Calculations on SrAs in Immm with PET-OMat-S (machine-learned potential) (remark: without LO-TO splitting) yield an ω_max(Γ) of 238 cm^-1.